Hf2V3N5 in R-3m
functional: DFT-LDA
electronic density of states near the Fermi level (within about 0.2 eV): 0.663 states/eV per atom

TiV in No. 221
functional: WC
remark: doubtful
electronic density of states near the Fermi level (within about 0.2 eV): 2.292 states/eV per atom
average band velocity magnitude at E_F: 3.026 10⁵ m/s

TiTaCN in No. 160
functional: DFT (PBEsol)
electronic density of states near the Fermi level (within about 0.2 eV): 0.315 states/eV per atom
average band velocity magnitude at E_F: 7.088 10⁵ m/s

CoNiSi in No. 216
functional: r2SCAN meta-GGA
electronic density of states near the Fermi level (within about 0.2 eV): 1.290 states/eV per atom
average band velocity magnitude at E_F: 2.339 10⁵ m/s
spin polarization around the Fermi energy: -69.13 %
largest local magnetic moment (spin contribution): 1.754 μB